{"formula": "MgAlGe", "sg": "P4/nmm, no. 129", "case": "wavelength: 250, thickness: 10", "xc": "DFT-PBEsol", "CIE 1976 colour parameter b*": -9, "CIELAB chroma": 11, "solar absorption efficiency of a flat surface [%]": 30, "visible light transmission (VLT) at 10 nm film thickness [%]": 12, "spectral bandwidth of optical hyperbolicity [eV]": 0.00, "polarization contrast in reflectance at 250 nm [points]": 3}
{"formula": "Nb2In7C", "sg": "R-3m", "case": "wavelength: 633, thickness: 10", "xc": "DFT-PBEsol", "CIE 1976 colour parameter b*": 1, "CIELAB chroma": 1, "solar absorption efficiency of a flat surface [%]": 22, "visible light transmission (VLT) at 10 nm film thickness [%]": 13, "spectral bandwidth of optical hyperbolicity [eV]": 0.00, "polarization contrast in reflectance at 633 nm [points]": 1}
{"formula": "BaIn3Al", "sg": "I4mm, no. 107", "case": "wavelength: 250, thickness: 10", "xc": "DFT-PBEsol", "CIE 1976 colour parameter b*": -4, "CIELAB chroma": 4, "solar absorption efficiency of a flat surface [%]": 35, "visible light transmission (VLT) at 10 nm film thickness [%]": 15, "spectral bandwidth of optical hyperbolicity [eV]": 0.00, "polarization contrast in reflectance at 250 nm [points]": 1}
{"formula": "orthorhombic CuS", "sg": "Cmcm", "case": "wavelength: 633, thickness: 10", "xc": "DFT-PBE", "CIE 1976 colour parameter b*": 2, "CIELAB chroma": 12, "solar absorption efficiency of a flat surface [%]": 62, "visible light transmission (VLT) at 10 nm film thickness [%]": 53, "spectral bandwidth of optical hyperbolicity [eV]": 0.92, "polarization contrast in reflectance at 633 nm [points]": 26}